{"formula": "InAlP2 (P-4m2) with Si on 6.25% of the In sites (6.8×10²⁰ cm⁻³)", "case": "ordered alloy, periodic array of neutral dopants, at the undoped r2SCAN lattice, no spin-orbit coupling", "xc": "TASK on r2SCAN geometries", "remark": "not checked against measurements", "ΔE_VBM (doped minus undoped, host cores aligned) [eV]": -0.050, "band-unfolding weight of the VBM state [%]": 96, "atom-projected weight of Si at the valence band edge EV [%]": 0.3, "CBM shift upon doping, with host-core alignment [eV]": -0.121, "conduction-band-edge spectral weight after doping [%]": 91, "proportion of the CBM wavefunction residing on Si [%]": 5.6}
{"formula": "ZnSe (F-43m) with 6.25% of the Se atoms replaced by P (1.4×10²¹ cm⁻³)", "case": "neutral dopants in a periodic supercell, undoped r2SCAN lattice parameters, without SOC", "xc": "HSE06 on r2SCAN geometries", "remark": "not checked against measurements", "ΔE_VBM (doped minus undoped, host cores aligned) [eV]": 0.214, "band-unfolding weight of the VBM state [%]": 90, "atom-projected weight of P at the valence band edge EV [%]": 12, "CBM shift upon doping, with host-core alignment [eV]": 0.137, "conduction-band-edge spectral weight after doping [%]": 99, "proportion of the CBM wavefunction residing on P [%]": 3.3}
{"formula": "MgZnO2 (space group 26, Pmc2₁) with an Sn concentration of 6.6×10²⁰ cm⁻³ on Mg sites (3.12% of them)", "case": "ordered alloy, periodically repeated neutral dopants, lattice constants fixed at the undoped r2SCAN values, no SOC", "xc": "TASK on r2SCAN geometries", "remark": "not checked against measurements", "ΔE_VBM (doped minus undoped, host cores aligned) [eV]": -0.003, "band-unfolding weight of the VBM state [%]": 95, "atom-projected weight of Sn at the valence band edge EV [%]": 0.0, "CBM shift upon doping, with host-core alignment [eV]": 0.198, "conduction-band-edge spectral weight after doping [%]": 86, "proportion of the CBM wavefunction residing on Sn [%]": 4.4}
{"formula": "BAs (F-43m) with 6.25% of the B atoms replaced by C (2.3×10²¹ cm⁻³)", "case": "neutral dopants in a periodic supercell, undoped r2SCAN lattice parameters, without SOC", "xc": "TASK on r2SCAN geometries", "remark": "not checked against measurements", "ΔE_VBM (doped minus undoped, host cores aligned) [eV]": -0.140, "band-unfolding weight of the VBM state [%]": 98, "atom-projected weight of C at the valence band edge EV [%]": 3.0, "CBM shift upon doping, with host-core alignment [eV]": -0.265, "conduction-band-edge spectral weight after doping [%]": 84, "proportion of the CBM wavefunction residing on C [%]": 10}
{"formula": "3C-SiC (F-43m) containing 1.5×10²¹ cm⁻³ of substitutional O_C (3.12% of the C sublattice)", "case": "periodic dopant array, charge state q = 0, cell fixed to the undoped r2SCAN lattice, local symmetry 3m, no SOC", "xc": "TASK on r2SCAN geometries", "remark": "not checked against measurements; another form is close in energy, and other methods may prefer it", "ΔE_VBM (doped minus undoped, host cores aligned) [eV]": -0.138, "band-unfolding weight of the VBM state [%]": 95, "atom-projected weight of O at the valence band edge EV [%]": 0.8, "CBM shift upon doping, with host-core alignment [eV]": -0.172, "conduction-band-edge spectral weight after doping [%]": 96, "proportion of the CBM wavefunction residing on O [%]": 1.4}
{"formula": "crystalline germanium (Fd-3m) doped to 1.4×10²¹ cm⁻³ with substitutional cadmium (3.12 atomic percent)", "case": "periodic neutral impurities, r2SCAN lattice of the undoped host, spin-orbit coupling neglected, conduction band minimum taken at the L point", "xc": "TASK on r2SCAN geometries", "remark": "not checked against measurements", "ΔE_VBM (doped minus undoped, host cores aligned) [eV]": 0.469, "band-unfolding weight of the VBM state [%]": 79, "atom-projected weight of Cd at the valence band edge EV [%]": 7.9, "CBM shift upon doping, with host-core alignment [eV]": 0.157, "conduction-band-edge spectral weight after doping [%]": 85, "proportion of the CBM wavefunction residing on Cd [%]": 0.8}
{"formula": "rhombohedral (R3m) InGaZnO4 in which 4% of the Zn is replaced by Zr ([Zr] = 4.9×10²⁰ cm⁻³)", "case": "layered Ga/Zn ordering, periodically repeated neutral impurities, r2SCAN lattice of the pure host crystal, spin-orbit coupling not included", "xc": "TASK on r2SCAN geometries", "remark": "not checked against measurements", "ΔE_VBM (doped minus undoped, host cores aligned) [eV]": -0.038, "band-unfolding weight of the VBM state [%]": 84, "atom-projected weight of Zr at the valence band edge EV [%]": 0.1, "CBM shift upon doping, with host-core alignment [eV]": -0.061, "conduction-band-edge spectral weight after doping [%]": 99, "proportion of the CBM wavefunction residing on Zr [%]": 0.2}
{"formula": "Ta-substituted cubic SrTiO3 (Pm-3m) ([Ta] = 6.2×10²⁰ cm⁻³, 3.7% of Ti sites)", "case": "neutral dopants in a periodic supercell, undoped r2SCAN lattice parameters, without SOC", "xc": "TASK on r2SCAN geometries", "remark": "not checked against measurements; forms that distort the whole host were lower", "ΔE_VBM (doped minus undoped, host cores aligned) [eV]": -0.049, "band-unfolding weight of the VBM state [%]": 100, "atom-projected weight of Ta at the valence band edge EV [%]": 0.0, "CBM shift upon doping, with host-core alignment [eV]": 0.037, "conduction-band-edge spectral weight after doping [%]": 99, "proportion of the CBM wavefunction residing on Ta [%]": 2.0}
{"formula": "BP (F-43m) with 6.25% of the P atoms replaced by Se (2.7×10²¹ cm⁻³)", "case": "neutral dopants in a periodic supercell, undoped r2SCAN lattice parameters, without SOC", "xc": "LAK on r2SCAN geometries", "remark": "not checked against measurements", "ΔE_VBM (doped minus undoped, host cores aligned) [eV]": -0.141, "band-unfolding weight of the VBM state [%]": 99, "atom-projected weight of Se at the valence band edge EV [%]": 2.9, "CBM shift upon doping, with host-core alignment [eV]": -0.166, "conduction-band-edge spectral weight after doping [%]": 97, "proportion of the CBM wavefunction residing on Se [%]": 6.4}
{"formula": "substitutionally W-doped Zn2SnO4 (P4122) (25% of Sn sites, 3.1×10²¹ cm⁻³)", "case": "neutral dopants in a periodic supercell, undoped r2SCAN lattice parameters, without SOC", "xc": "DFT-r2SCAN", "remark": "not checked against measurements; dopant states pin the Fermi level, so the carrier count is an estimate", "ΔE_VBM (doped minus undoped, host cores aligned) [eV]": -0.046, "band-unfolding weight of the VBM state [%]": 96, "atom-projected weight of W at the valence band edge EV [%]": 0.4, "valence band edge spin splitting (minority minus majority) [eV]": 0.025, "CBM shift upon doping, with host-core alignment [eV]": 0.203, "conduction-band-edge spectral weight after doping [%]": 75}
{"formula": "GaSb (F-43m) with Cd on 1.56% of the Ga sites (2.7×10²⁰ cm⁻³)", "case": "periodic array of neutral dopants, at the undoped r2SCAN+rVV10 lattice, no spin-orbit coupling", "xc": "LAK on r2SCAN geometries", "remark": "not checked against measurements", "ΔE_VBM (doped minus undoped, host cores aligned) [eV]": 0.063, "band-unfolding weight of the VBM state [%]": 95, "atom-projected weight of Cd at the valence band edge EV [%]": 1.4, "CBM shift upon doping, with host-core alignment [eV]": 0.027, "conduction-band-edge spectral weight after doping [%]": 97, "proportion of the CBM wavefunction residing on Cd [%]": 0.1}
{"formula": "heavily doped Si (Fd-3m) with Ti substituting for 1.56% of the host atoms (7.7×10²⁰ cm⁻³)", "case": "neutral dopants in a periodic supercell, undoped r2SCAN lattice parameters, without SOC", "xc": "HSE06 on r2SCAN geometries", "remark": "not checked against measurements", "ΔE_VBM (doped minus undoped, host cores aligned) [eV]": -0.102, "band-unfolding weight of the VBM state [%]": 92, "atom-projected weight of Ti at the valence band edge EV [%]": 11, "CBM shift upon doping, with host-core alignment [eV]": -0.061, "conduction-band-edge spectral weight after doping [%]": 78, "proportion of the CBM wavefunction residing on Ti [%]": 28}
{"formula": "Si3Ge:Se (P-4m2, [Se] = 7.5×10²⁰ cm⁻³, 2.08% of Si sites)", "case": "ordered alloy, neutral dopant supercell, mm2 site bonded to 2 Si and 2 Ge, cell not relaxed after doping (undoped r2SCAN lattice), no spin-orbit", "xc": "LAK on r2SCAN geometries", "remark": "not checked against measurements; another form is close in energy, and other methods may prefer it; its carriers are neither clearly free nor bound", "ΔE_VBM (doped minus undoped, host cores aligned) [eV]": -0.095, "band-unfolding weight of the VBM state [%]": 97, "atom-projected weight of Se at the valence band edge EV [%]": 2.0, "CBM shift upon doping, with host-core alignment [eV]": -0.070, "conduction-band-edge spectral weight after doping [%]": 96, "proportion of the CBM wavefunction residing on Se [%]": 3.2}
{"formula": "4H-SiC:Cd (P63mc, 1.56% of C sites, [Cd] = 7.6×10²⁰ cm⁻³)", "case": "neutral dopant in a periodic supercell, hexagonal site with 4 Si neighbors, undoped r2SCAN lattice parameters, 3m site symmetry, without SOC", "xc": "DFT-r2SCAN", "remark": "not checked against measurements", "ΔE_VBM (doped minus undoped, host cores aligned) [eV]": -0.101, "band-unfolding weight of the VBM state [%]": 87, "atom-projected weight of Cd at the valence band edge EV [%]": 0.5, "valence band edge spin splitting (minority minus majority) [eV]": 0.017, "CBM shift upon doping, with host-core alignment [eV]": 0.057, "conduction-band-edge spectral weight after doping [%]": 87}
{"formula": "wz-CdS (P6_3mc) with 2.78% In substitution on the Cd sublattice, 5.5×10²⁰ cm⁻³", "case": "neutral dopants in a periodic supercell, lattice constants fixed at the undoped r2SCAN+rVV10 values, without SOC", "xc": "DFT-r2SCAN", "remark": "not checked against measurements", "ΔE_VBM (doped minus undoped, host cores aligned) [eV]": -0.030, "band-unfolding weight of the VBM state [%]": 96, "atom-projected weight of In at the valence band edge EV [%]": 0.1, "CBM shift upon doping, with host-core alignment [eV]": -0.102, "conduction-band-edge spectral weight after doping [%]": 97, "proportion of the CBM wavefunction residing on In [%]": 5.9}
{"formula": "bulk SiGe (F-43m) in which 1.56% of the germanium sites are occupied by zinc (impurity density 3.7×10²⁰ cm⁻³)", "case": "ordered alloy, periodically repeated neutral dopants, lattice constants fixed at the undoped r2SCAN values, no SOC", "xc": "DFT-r2SCAN", "remark": "not checked against measurements", "ΔE_VBM (doped minus undoped, host cores aligned) [eV]": 0.173, "band-unfolding weight of the VBM state [%]": 81, "atom-projected weight of Zn at the valence band edge EV [%]": 5.8, "CBM shift upon doping, with host-core alignment [eV]": 0.042, "conduction-band-edge spectral weight after doping [%]": 99, "proportion of the CBM wavefunction residing on Zn [%]": 0.4}
{"formula": "monoclinic β polymorph of Ga2O3 (C2/m) with Ga-site Pb doping (site fraction 8.33%, dopant density 3.2×10²¹/cm³)", "case": "neutral dopant in a periodic supercell, site coordinated by 6 O, undoped r2SCAN lattice parameters, Cs site symmetry, without SOC", "xc": "TASK on r2SCAN geometries", "remark": "not checked against measurements; its carriers are neither clearly free nor bound", "ΔE_VBM (doped minus undoped, host cores aligned) [eV]": -0.032, "band-unfolding weight of the VBM state [%]": 80, "atom-projected weight of Pb at the valence band edge EV [%]": 0.5, "valence band edge spin splitting (minority minus majority) [eV]": 0.082}
{"formula": "BAs (F-43m) with C on 1.56% of the As sites (5.7×10²⁰ cm⁻³)", "case": "periodic array of neutral dopants, at the undoped r2SCAN lattice, no spin-orbit coupling", "xc": "LAK on r2SCAN geometries", "remark": "not checked against measurements", "ΔE_VBM (doped minus undoped, host cores aligned) [eV]": 0.049, "band-unfolding weight of the VBM state [%]": 98, "atom-projected weight of C at the valence band edge EV [%]": 1.1, "CBM shift upon doping, with host-core alignment [eV]": 0.038, "conduction-band-edge spectral weight after doping [%]": 99, "proportion of the CBM wavefunction residing on C [%]": 0.1}
{"formula": "InGaZnO4 (R3m) with B on 6.25% of the Zn sites (7.7×10²⁰ cm⁻³)", "case": "crystal with Ga and Zn in separate layers, periodic array of neutral dopants, at the undoped r2SCAN lattice, site symmetry m, no spin-orbit coupling", "xc": "DFT-r2SCAN", "remark": "not checked against measurements; another form is close in energy, and other methods may prefer it", "ΔE_VBM (doped minus undoped, host cores aligned) [eV]": -0.031, "band-unfolding weight of the VBM state [%]": 79, "atom-projected weight of B at the valence band edge EV [%]": 0.0, "CBM shift upon doping, with host-core alignment [eV]": -0.046, "conduction-band-edge spectral weight after doping [%]": 98, "proportion of the CBM wavefunction residing on B [%]": 0.3}
{"formula": "P63mc ZnO containing 2.6×10²¹ cm⁻³ of Hf_Zn substitutional defects (6.25% of Zn sites)", "case": "periodic dopant array, charge state q = 0, cell fixed to the undoped r2SCAN lattice, local symmetry 3m, no SOC", "xc": "LAK on r2SCAN geometries", "remark": "not checked against measurements; another form is close in energy, and other methods may prefer it", "ΔE_VBM (doped minus undoped, host cores aligned) [eV]": 0.009, "band-unfolding weight of the VBM state [%]": 63, "atom-projected weight of Hf at the valence band edge EV [%]": 0.1, "CBM shift upon doping, with host-core alignment [eV]": -0.142, "conduction-band-edge spectral weight after doping [%]": 94, "proportion of the CBM wavefunction residing on Hf [%]": 2.7}
{"formula": "GaAlAs2:S (P-4m2, [S] = 3.4×10²⁰ cm⁻³, 1.56% of As sites)", "case": "ordered alloy, periodically repeated neutral dopants, lattice constants fixed at the undoped r2SCAN values, no SOC", "xc": "LAK on r2SCAN geometries", "remark": "not checked against measurements", "ΔE_VBM (doped minus undoped, host cores aligned) [eV]": -0.030, "band-unfolding weight of the VBM state [%]": 98, "atom-projected weight of S at the valence band edge EV [%]": 0.4, "CBM shift upon doping, with host-core alignment [eV]": -0.054, "conduction-band-edge spectral weight after doping [%]": 95, "proportion of the CBM wavefunction residing on S [%]": 2.1}
{"formula": "P63mc AlN containing 3.0×10²¹ cm⁻³ of C_Al substitutional defects (6.25% of Al sites)", "case": "periodic charge-neutral dopants, lattice of the undoped crystal from r2SCAN, site point group m, no spin-orbit coupling", "xc": "TASK on r2SCAN geometries", "remark": "not checked against measurements", "ΔE_VBM (doped minus undoped, host cores aligned) [eV]": -0.042, "band-unfolding weight of the VBM state [%]": 66, "atom-projected weight of C at the valence band edge EV [%]": 1.1, "valence band edge spin splitting (minority minus majority) [eV]": 0.037, "CBM shift upon doping, with host-core alignment [eV]": -0.366, "conduction-band-edge spectral weight after doping [%]": 53}
{"formula": "MgZnO2 (space group 26, Pmc2₁) with an H concentration of 6.6×10²⁰ cm⁻³ on O sites (1.56% of them)", "case": "ordered alloy, periodic array of neutral dopants, site beside 2 Mg and 2 Zn, at the undoped r2SCAN lattice, site symmetry m, no spin-orbit coupling", "xc": "LAK on r2SCAN geometries", "remark": "not checked against measurements; another form is close in energy, and other methods may prefer it", "ΔE_VBM (doped minus undoped, host cores aligned) [eV]": -0.014, "band-unfolding weight of the VBM state [%]": 92, "atom-projected weight of H at the valence band edge EV [%]": 0.0, "CBM shift upon doping, with host-core alignment [eV]": 0.086, "conduction-band-edge spectral weight after doping [%]": 98, "proportion of the CBM wavefunction residing on H [%]": 1.3}
{"formula": "InAs (F-43m) with Al on 1.56% of the In sites (2.8×10²⁰ cm⁻³)", "case": "periodic array of neutral dopants, at the undoped r2SCAN+rVV10 lattice, no spin-orbit coupling", "xc": "TASK on r2SCAN geometries", "remark": "not checked against measurements", "ΔE_VBM (doped minus undoped, host cores aligned) [eV]": -0.011, "band-unfolding weight of the VBM state [%]": 99, "atom-projected weight of Al at the valence band edge EV [%]": 0.1, "CBM shift upon doping, with host-core alignment [eV]": 0.010, "conduction-band-edge spectral weight after doping [%]": 100, "proportion of the CBM wavefunction residing on Al [%]": 0.5}
{"formula": "bulk GaAs (F-43m) in which 1.56% of the gallium sites are occupied by boron (impurity density 3.4×10²⁰ cm⁻³)", "case": "neutral dopants in a periodic supercell, undoped r2SCAN lattice parameters, without SOC", "xc": "DFT-r2SCAN", "remark": "not checked against measurements", "ΔE_VBM (doped minus undoped, host cores aligned) [eV]": -0.001, "band-unfolding weight of the VBM state [%]": 99, "atom-projected weight of B at the valence band edge EV [%]": 0.2, "CBM shift upon doping, with host-core alignment [eV]": -0.056, "conduction-band-edge spectral weight after doping [%]": 94, "proportion of the CBM wavefunction residing on B [%]": 1.9}
{"formula": "4H-SiC:S (P63mc, 1.56% of Si sites, [S] = 7.6×10²⁰ cm⁻³)", "case": "ordered neutral dopants, h site next to 4 C, undoped-host r2SCAN lattice, site symmetry Cs, no SOC", "xc": "DFT-r2SCAN", "remark": "not checked against measurements; another form is close in energy, and other methods may prefer it", "ΔE_VBM (doped minus undoped, host cores aligned) [eV]": 0.038, "band-unfolding weight of the VBM state [%]": 87, "atom-projected weight of S at the valence band edge EV [%]": 3.7, "CBM shift upon doping, with host-core alignment [eV]": 0.008, "conduction-band-edge spectral weight after doping [%]": 64, "proportion of the CBM wavefunction residing on S [%]": 2.6}
{"formula": "ZnTe (F-43m) with N on 6.25% of the Te sites (1.1×10²¹ cm⁻³)", "case": "periodic array of neutral dopants, at the undoped r2SCAN+rVV10 lattice, no spin-orbit coupling", "xc": "TASK on r2SCAN geometries", "remark": "not checked against measurements", "ΔE_VBM (doped minus undoped, host cores aligned) [eV]": -0.029, "band-unfolding weight of the VBM state [%]": 89, "atom-projected weight of N at the valence band edge EV [%]": 2.7, "CBM shift upon doping, with host-core alignment [eV]": -0.659, "conduction-band-edge spectral weight after doping [%]": 71, "proportion of the CBM wavefunction residing on N [%]": 7.0}
{"formula": "2H-WSe2 (P63/mmc) with 12.5% of the W atoms replaced by Re (2.0×10²¹ cm⁻³)", "case": "bulk layered crystal, periodic neutral dopants, undoped r2SCAN+rVV10 lattice, site symmetry mm2, no SOC", "xc": "TASK on r2SCAN+rVV10 geometries", "remark": "not checked against measurements; another form is close in energy, and other methods may prefer it; its carriers are neither clearly free nor bound", "ΔE_VBM (doped minus undoped, host cores aligned) [eV]": -0.113, "band-unfolding weight of the VBM state [%]": 95, "atom-projected weight of Re at the valence band edge EV [%]": 7.3}
{"formula": "InAlP2 (P-4m2) with 6.25% of the P sites occupied by Ge (1.4×10²¹ cm⁻³)", "case": "ordered alloy, periodically repeated neutral dopants, lattice constants fixed at the undoped r2SCAN values, no SOC", "xc": "DFT-r2SCAN", "remark": "not checked against measurements", "ΔE_VBM (doped minus undoped, host cores aligned) [eV]": 0.331, "band-unfolding weight of the VBM state [%]": 74, "atom-projected weight of Ge at the valence band edge EV [%]": 17, "valence band edge spin splitting (minority minus majority) [eV]": 0.051, "CBM shift upon doping, with host-core alignment [eV]": 0.065, "conduction-band-edge spectral weight after doping [%]": 99}
{"formula": "α-Ga2O3 (R-3c) with Sb on 1.56% of the Ga sites (6.5×10²⁰ cm⁻³)", "case": "periodic array of neutral dopants, at the undoped r2SCAN lattice, no spin-orbit coupling", "xc": "TASK on r2SCAN geometries", "remark": "not checked against measurements", "ΔE_VBM (doped minus undoped, host cores aligned) [eV]": -0.007, "band-unfolding weight of the VBM state [%]": 98, "atom-projected weight of Sb at the valence band edge EV [%]": 0.2, "CBM shift upon doping, with host-core alignment [eV]": 0.173, "conduction-band-edge spectral weight after doping [%]": 87, "proportion of the CBM wavefunction residing on Sb [%]": 2.4}
{"formula": "2H-stacked MoTe2 (P63/mmc) in which technetium substitutes for 4.17% of the molybdenum atoms (impurity density 5.4×10²⁰ cm⁻³)", "case": "bulk layered crystal, periodic neutral dopants, undoped r2SCAN+rVV10 lattice, site symmetry mm2, no SOC", "xc": "LAK on r2SCAN+rVV10 geometries", "remark": "not checked against measurements; another form is close in energy, and other methods may prefer it", "ΔE_VBM (doped minus undoped, host cores aligned) [eV]": -0.029, "band-unfolding weight of the VBM state [%]": 92, "atom-projected weight of Tc at the valence band edge EV [%]": 4.9, "valence band edge spin splitting (minority minus majority) [eV]": 0.055, "CBM shift upon doping, with host-core alignment [eV]": -0.027, "conduction-band-edge spectral weight after doping [%]": 83}
{"formula": "diamond:Bi (Fd-3m host, 1.56% Bi occupancy of the C sites, 2.8×10²¹ dopants per cm³)", "case": "neutral dopants in a periodic supercell, undoped r2SCAN lattice parameters, without SOC", "xc": "TASK on r2SCAN geometries", "remark": "not checked against measurements; its carriers are neither clearly free nor bound", "ΔE_VBM (doped minus undoped, host cores aligned) [eV]": 0.298, "band-unfolding weight of the VBM state [%]": 78, "atom-projected weight of Bi at the valence band edge EV [%]": 8.8, "CBM shift upon doping, with host-core alignment [eV]": -0.211, "conduction-band-edge spectral weight after doping [%]": 85, "proportion of the CBM wavefunction residing on Bi [%]": 11}